Simulation summary

Q: What does LAK with a full core hole on r²SCAN geometries give for the O atom (of those within 4 Å) whose 1s level changes most at an O vacancy (charge +2) in glassy InGaZnO₄ (remark: such values missed their lab check; a learned potential made the glass; some sites include a lasting rearrangement of the glass)?
A: The shift of the intensity-weighted mean energy of the oxygen K-edge absorption from the same atom's defect-free value, averaged across the 6 sites where the absorber is bound to 1 In and 2 Ga is -0.06 eV, the shift of the centroid of the O K-edge absorption (relative to the same atom without the defect, mean over the 6 sites where it's bonded to 1 In, 1 Ga and 1 Zn) is -0.06 eV, the shift of the centroid of the O K-edge absorption (relative to the same atom without the defect, mean over the 9 sites where it's bonded to 1 In, 1 Ga and 2 Zn) is -0.17 eV and the shift of the intensity-weighted mean energy of the oxygen K-edge absorption from the same atom's defect-free value, averaged across the 3 sites where the absorber is bound to 1 In and 2 Zn is -0.24 eV.

Q: What does transition-state theory on ωB97M(2)//PBE0-D3(BJ) give for the gas-phase reaction SbI3 + HF → SbFI2 + HI (remark: not checked against measurements; the barrier from the reactants' complex may be much higher)?
A: The log10 of the rate per molecule in s⁻¹ at a co-reactant partial pressure of 100 Pa and 200 °C is -5.0, the log10 of the rate per molecule in s⁻¹ at a co-reactant partial pressure of 100 Pa and 300 °C is -3.6 and the log10 of the rate per molecule in s⁻¹ at a co-reactant partial pressure of 100 Pa and 400 °C is -2.5.